Simulation summary

formula & case & functional & remark & central atom–ligand distance d(Te–C) [angstrom] & distance between the tellurium and nitrogen atoms [angstrom] & angle between the Te–C and Te–N bonds [degrees] \\
\hline
gaseous TeMe(NEt2)⁺ & doublet, cation of: (diethylamido)(methyl)tellurium & ωB97X-D3(BJ) & the ion is at best metastable & 2.099 & 1.955 & 98 \\